DFT results

compound  case  method  remark  result
Al_Hf in an amorphous-HfO₂ stack with TiN(001) electrodes on both sides  interface #2, 8.8 Å from the electrode's outermost atomic layer, in amorphous HfO₂, CN = 6 (O), 8.6×10¹³/cm²  LAK  one site in one model; not checked against measurements  E^f with the electron chemical potential at the electrode Fermi level, referred to elemental fcc Al and hcp Hf 0.89 eV
interstitial Cl in a stack of monoclinic ZrO2(010) between TiN(001) electrodes with 5.5 more O per nm²  2.3 Å from the electrode's outer plane at interface 1, 9.2×10¹³ per cm²  DFT-PBEsol  one site in one model; not checked against measurements  E_f(E_F,electrode) relative to molecular Cl₂ 0.10 eV
O vacancy in a stack of amorphous HfO₂ sandwiched between Ti₃AlC(001) electrodes  interface #1, 7.0 Å from the electrode's outermost atomic layer, in amorphous HfO₂, CN = 4 (Hf), 7.2×10¹³/cm²  LAK  one site in one model; not checked against measurements  E_f(E_F,electrode) relative to molecular O₂ 6.39 eV; energy change on transferring O from this site to an interstitial site within the gate metal (negative if favorable) 2.33 eV; reaction energy for O scavenging from this site by an existing C vacancy in the electrode (negative = exothermic) 0.93 eV; ΔE for O transfer from this site to the nearest interface (negative = exothermic) 1.68 eV
oxygen vacancy in an O-excess (6.2 nm⁻²) stack of amorphous HfO₂ between W(110) electrodes  1.4 Å from the outermost electrode layer at interface 2, site with 1 Hf + 3 W nearest neighbours, areal density 8.8×10¹³ cm⁻²  DFT-r2SCAN  one site in one model; not checked against measurements  E_f(E_F,electrode) relative to molecular O₂ 4.85 eV; energy change on transferring O from this site to an interstitial site within the gate metal (negative if favorable) 4.93 eV; ΔE for O transfer from this site to the nearest interface (negative = exothermic) 0.53 eV
N vacancy in a stack of amorphous Al₂O₃ sandwiched between TiN(001) electrodes  4.2 angstrom beneath interface no. 1 within the electrode, bonding partners 6 Ti, 8.6×10¹³ per square centimetre  LAK  one site in one model; not checked against measurements  E_f(E_F,electrode) relative to molecular N₂ 2.79 eV
C on O's site in a stack of amorphous SiO2 between TiN(001) electrodes with 1.7 more O per nm²  2.7 Å from the electrode's outer plane at interface 1, at a site bonded to 2 Si + 1 Ti, 8.6×10¹³ per cm²  LAK  one site in one model; the defect moves or rebonds away from this site; includes another atom's leaving its site; not checked against measurements  formation energy at the electrode Fermi level, referenced to graphite and molecular O₂ 6.29 eV
La_Al substitution in the Mo(110)/amorphous Al₂O₃/Mo(110) sandwich containing 6.2 extra O per nm²  2.4 Å from the outer electrode plane, interface 1, nearest neighbours 5 O, 8.9×10¹³ per cm²  DFT-r2SCAN  one site in one model; not checked against measurements  formation energy at the electrode's Fermi level (against double hcp La and fcc Al) 0.47 eV
H_i in a supercell of m-HfO₂(010) between Pt(111) electrode slabs  located in the electrode at a distance of 3.8 Å from interface #1, areal concentration 9.4×10¹³ cm⁻²  DFT-PBEsol  one site in one model; only metastable here; not checked against measurements  E_f(E_F,electrode) relative to molecular H₂ 0.23 eV
vacancy on an O site in a stack of m-HfO₂(010) with Mo(110) electrodes on both sides  monoclinic HfO₂ region, 7.1 Å away from the last atomic plane of the electrode at interface 2, bonded to 3×Hf, 9.4×10¹³ cm⁻²  DFT-HSE06  one site in one model; not checked against measurements  E_f(E_F,electrode) relative to molecular O₂ 6.53 eV; energy change on transferring O from this site to an interstitial site within the gate metal (negative if favorable) 6.05 eV; ΔE for O transfer from this site to the nearest interface (negative = exothermic) 1.81 eV
Ru vacancy in a stack of amorphous HfO2 between Ru(0001) electrodes  4.2 angstrom beneath interface no. 1 within the electrode, bonding partners 12 Ru, 10.5×10¹³ per square centimetre  DFT-HSE06  one site in one model; run without spin; a hybrid's energy for a metal is a doubtful reference; not checked against measurements  formation energy at the electrode's Fermi level (against hcp Ru) 2.98 eV
interstitial H in a stack of amorphous HfO2 and amorphous SiO2 between TiN(001) electrodes with 1.7 more O per nm²  10.4 Å from the electrode's outer plane at interface 2 (with the amorphous SiO2) and 0.5 Å from the boundary between the oxides, in the amorphous SiO2, 8.6×10¹³ per cm²  DFT-HSE06  one site in one model; includes a wider rearrangement of the stack; only one void was searched; not checked against measurements  E_f(E_F,electrode) relative to molecular H₂ 0.35 eV
N_O in an amorphous-Al₂O₃ stack with TaN(001) electrodes on both sides  2.1 Å from the outermost electrode layer at interface 1, site with 2 Al + 1 Ta nearest neighbours, areal density 8.0×10¹³ cm⁻²  LAK  one site in one model; not checked against measurements  E_f(E_F,electrode) relative to molecular N₂ and molecular O₂ 2.67 eV